r2SCAN+rVV10 run on Ir3P2 (#115) finished: volume = 14 Å³ per atom
DFT-LDA run on Ru6Al4SiGe (C2/m), -0.5% uniaxial strain along [100] finished: DOS near EF (about ±0.4 eV) = 0.568 states/eV per atom
PBEsol+D3(BJ) run on C22H10Cl4N2 (#2), at 4 gigapascals (remark: doubtful) finished: directionally averaged hole effective mass (harmonic mean) = 1.473 m₀
DSH run on Sn2Hg3Rb2S8 (#2) finished: calculated Eg (direct) = 3.367 eV
LAK run on Al2YLaO6 (#44), at 9 gigapascals finished: volume = 10 Å³ per atom
DFT-LDA run on Ba2In5Al3 (P-4m2), at 1.5 GPa (remark: doubtful) finished: DOS near EF (about ±0.2 eV) = 0.279 states/eV per atom
r2SCAN+rVV10 run on Sn2GeSe6 (P-3m1) finished: a = 3.756 Å, lattice parameter c = 18.58 Å, density ρ = 5.732 g/cc, mean NN distance = 2.667 Å
r²SCAN run on CaO6Br2 (#15) finished: E_f = -0.7 eV per atom [expt.: CaO6Br2 (phase not stated): formation enthalpy = -163.9 kcal/mol (298 K)]